Simulation summary

[PBEsol] MgIrZn2 (I-4m2): lowest zone-center optical phonon frequency (negative if imaginary) = 116.8 cm^-1
[PBEsol] Y3Sc2, (001) film, thickness ≈ 8 Å, indexed as {11-21} in the underlying hexagonal cell, La substituted for the outermost Sc: vacuum work function = 2.9 eV
[MACE-MPA-0 (machine-learned potential)] Pd3Ni5 (Cmmm): GH = 76.79 GPa, polycrystalline Young's modulus (Hill) = 202.3 GPa, Γ-point frequency of the computational cell's topmost phonon branch = 235.6 cm^-1, Hill-averaged Poisson ratio = 0.317, isotropic aggregate VP = 5.353 km/s, polycrystalline shear wave velocity = 2.770 km/s
[r2SCAN] CaY2Te3(010) slab (Immm), 9.2-Å-thick slab: average nearest-neighbor distance ⟨dNN⟩ = 3.022 angstrom, height difference between the highest and lowest nuclei in the film = 6.686 angstrom, minimum nearest-neighbour distance = 2.891 angstrom
[HSE06] V5Al3 (I-4m2), (100) surface, 9.2 Å film: vacuum work function = 4.6 eV
[EAM (force field)] Ti5WCo4 (P4/mmm), (110) surface, 4.3 Å film: surface formation energy = 1.7 J/m2
[PET-OMat-S (machine-learned potential)] Sc5Co4Pd(101) slab (P4/mmm), 9.1-Å-thick slab: surface formation energy = 1.8 J/m2
[HSE06] FeAg2ZnO4 (P2/m), Fe_Ag (q = 0) (site 2 of 2), simulation box of 32 atoms: mean density of states in a window of roughly ±0.4 eV centred on EF = 0.086 states/eV per atom, spin polarisation near the Fermi level = 98.12 %, total spin magnetic moment of the cell = 21 Bohr magnetons, maximum local spin moment = 3.743 Bohr magnetons
[HSEsol+SOC] SnGeTe2 (Pm), Pb substituting for Ge (site 2 of 2), 1 in 8: calculated largest gap near EF = 0.456 eV, calculated gap between the highest occupied and lowest unoccupied levels = 0.456 eV
[r2SCAN] RbCoBiCl6(11-20) slab (P312), 6.7-Å-thick slab (remark: doubtful: the result may have an error that comes from the set-up or the analysis): maximum local spin moment = 2.543 Bohr magnetons
[LDA] PdCrO4(110) slab (I4_1md), 4.5-Å-thick slab (remark: doubtful: it includes the strain energy of another functional's geometry): surface formation energy = 0.7 J/m2
[PBEsol] MnPdTe4, (010) film, thickness ≈ 8 Å, indexed as {11-20} in the underlying hexagonal cell, Fe substituted for the outermost Mn: magnetic moment = 0.4 μB per atom
[r²SCAN+D4+SOC] BaCuBSe3(001) slab (C2/m), 14.1-Å-thick slab: ionisation energy = 4.5 eV
[PBEsol] SrVSbO6 (Cm) (remark: doubtful): hole effective mass (harmonic mean over directions) = 2.313 m_e
[HSE06] Mg2MnGaN4 (Pmn2_1), V_N (q = 0) (site 3 of 3), simulation box of 32 atoms: calculated largest gap near EF = 1.212 eV, calculated gap between the highest occupied and lowest unoccupied levels = 1.212 eV, total spin magnetic moment of the cell = 9 Bohr magnetons, maximum local spin moment = 2.527 Bohr magnetons
[vdW-DF3-opt1] Pt2B(010) slab (Pnnm), 13.9-Å-thick slab (remark: doubtful): mean density of states in a window of roughly ±0.2 eV centred on EF = 0.295 states/eV per atom